[r2SCAN+rVV10, for the best-conducting or the mean polarisation] Ca2NiIrN2 [I4/mmm]: ħω_p of the lowest plasmon (most conductive polarisation or polarisation average) = 11.72 eV
[r2SCAN, for the best-conducting or the mean polarisation] cubic LuY3Te4 (lutetium yttrium telluride) [No. 221]: ħω_p of the lowest plasmon (most conductive polarisation or polarisation average) = 2.42 eV
[r2SCAN, for the best-conducting or the mean polarisation] tetragonal CaPd2Ge2 (calcium palladium germanide) [No. 129]: ħω_p of the lowest plasmon (most conductive polarisation or polarisation average) = 13.09 eV
[r2SCAN, for the best-conducting or the mean polarisation] rutile IrO2: ħω_p of the lowest plasmon (most conductive polarisation or polarisation average) = 8.63 eV
[r2SCAN, for the best-conducting or the mean polarisation] MAX-phase Nb2GaC: ħω_p of the lowest plasmon (most conductive polarisation or polarisation average) = 19.94 eV
[r2SCAN+rVV10, for the best-conducting or the mean polarisation] tetragonal Tl2InTe2Se2 [No. 115]: ħω_p of the lowest plasmon (most conductive polarisation or polarisation average) = 12.52 eV
[r2SCAN, for the best-conducting or the mean polarisation] cubic Zr-Be compound ZrBe13 [No. 226] (remark: above a zero of ε1 at 1.37 eV that is too damped to count): ħω_p of the lowest plasmon (most conductive polarisation or polarisation average) = 18.61 eV
[PBEsol, for the best-conducting or the mean polarisation] Mg2Pd2Sn [R-3m], wavelength: 633, thickness: 10 (remark: above a zero of ε1 at 2.23 eV that is too damped to count): ħω_p of the lowest plasmon (most conductive polarisation or polarisation average) = 13.46 eV